First-principles data

Calculations on α-nickel(II) sulfide (P6_3/mmc) with r2SCAN yield a shear modulus of 51 GPa and a Young's modulus of 133 GPa. Calculations on cesium strontium iodide (CsSrI3) (Cmcm) with r2SCAN+rVV10 yield a formation energy of -1.9 eV per atom. Calculations on Cs2Ti2BeAs4 (P4_2/mcm) with r2SCAN+rVV10 yield a density of 4.48 g/cm³ and a cohesive energy of 3.79 eV/atom. With r2SCAN, we obtain for SrHgF4 (I4_1/amd) an electronic permittivity of 2.68. Calculations on VW2Os (P4_2/mmc) with r2SCAN yield a net magnetic moment of 0.0 μB per atom. Calculations on Ba3PbS (Pnma) with PBE yield a volume of 43 Å³ per atom. With r2SCAN+rVV10, we obtain for iron antimonate (FeSbO4) (P2_1/c) a largest atomic moment of 3.92 μB, a magnetisation of 0.00 T and a lead of parallel spins over the best other order of -121 meV per magnetic atom. With r2SCAN+rVV10, we obtain for BaHfSe3 (Pnma) a density of 6.79 g/cm³, an energy above competing phases of -33 meV/atom and a cohesive energy of 5.35 eV/atom.